Calculated properties

cubic Rb₆BaI₈(210) surface (Fm3̄m)
functional: r²SCAN
γ_surf: 0.17 J/m2

chalcopyrite BeSiAs₂(101) surface
functional: r2SCAN+rVV10
γ_surf: 1.22 J/m2

monoclinic Pd₄P(120) surface (Pm)
functional: r²SCAN
γ_surf: 1.33 J/m2

orthorhombic Mn₂₂GaB₆(100) surface (Imm2)
functional: r²SCAN
γ_surf: 1.98 J/m2

cubic CsInCl₃(110) surface (Fm3̄m)
functional: r²SCAN
γ_surf: 0.14 J/m2

trigonal Zr₃O(21̄1̄2) surface (P3̄1m)
functional: r²SCAN
γ_surf: 1.80 J/m2

hexagonal CoMoN₂(101̄2) surface (P6₃/mmc), non-spin-polarized
functional: PBEsol
γ_surf: 2.22 J/m2

Ga2TeSe2 (Cc), (010) surface
functional: r2SCAN+rVV10
γ_surf: 0.47 J/m2

cubic HfMn₃Co₈Si₄(221) surface (Pm3̄m)
functional: r²SCAN
γ_surf: 2.58 J/m2

cubic Sc₆Os₇Al₈Si₈(331) surface (Fm3̄m)
functional: r²SCAN
γ_surf: 1.81 J/m2

orthorhombic Ti₂Mn₂FeAl(131) surface (Cmcm)
functional: r²SCAN
γ_surf: 2.09 J/m2

Li4HfF8 (Pnma), (011) surface
functional: r²SCAN
γ_surf: 0.55 J/m2

MoSi2-type FeAl2 (I4/mmm), (001) surface
functional: r²SCAN
γ_surf: 1.60 J/m2

hexagonal copper(I) phosphide(101̄1) surface
functional: r2SCAN+rVV10
γ_surf: 1.18 J/m2

Ti2(CN2)3 (R-3c), (02-21) surface
functional: r²SCAN
γ_surf: 0.57 J/m2

tetragonal ZnV₂OTe₂(116) surface (I4̄m2)
functional: r2SCAN+rVV10
γ_surf: 0.68 J/m2

trigonal ordered Sr₀.₅Ca₀.₅NdCo₂(0001) surface (P3m1)
functional: r²SCAN
γ_surf: 0.34 J/m2

rhombohedral YScO₂(011̄2) surface (R3̄m)
functional: r²SCAN
γ_surf: 0.74 J/m2

BiTi11N11 (P4/nmm), (001) surface
functional: r²SCAN
γ_surf: 0.07 J/m2

orthorhombic MgTiTa₂N₄(001) surface (Pmma)
functional: r²SCAN
γ_surf: 2.32 J/m2

orthorhombic germanium nitride(121) surface (Imma)
functional: r²SCAN
γ_surf: 1.79 J/m2

monoclinic NaAl(SeO₄)₂(001) surface (C2/m)
functional: r²SCAN
γ_surf: 0.31 J/m2

hexagonal MnFeB(202̄3) surface (P6₃mc), non-spin-polarized
functional: PBEsol
γ_surf: 3.59 J/m2

orthorhombic CuMnVO₄(010) surface (Pnma), same facet, different termination
functional: r2SCAN+U+rVV10
remark: perhaps lowered by a distortion
γ_surf: 0.72 J/m2

beta-tellurium trioxide(112̄6) surface
functional: r2SCAN+rVV10
γ_surf: 1.57 J/m2

triclinic LiLa₃HfTiO₉(010) surface (P1)
functional: r²SCAN
γ_surf: 1.28 J/m2

triclinic Ag₂MnCO₂F₆(001) surface (P1̄)
functional: r²SCAN
γ_surf: 0.08 J/m2

Ca2TiReO6 (P-1), (110) surface
functional: r²SCAN
γ_surf: 1.00 J/m2

rhombohedral Zn₂AuInO₄(112̄0) surface (R3̄m)
functional: r²SCAN
γ_surf: 1.10 J/m2

monoclinic PdGeO₄(211̄) surface (P2₁/c)
functional: r²SCAN
remark: may be polar
γ_surf: 1.61 J/m2

Zr5C4Sb (R-3m), (0001) surface
functional: r²SCAN
γ_surf: 1.23 J/m2

tetragonal alumina(110) surface (P4/m)
functional: r²SCAN
γ_surf: 0.92 J/m2
experiment: Al2O3 (phase not stated): mean surface energy = 0.905 J/m² (polycrystal)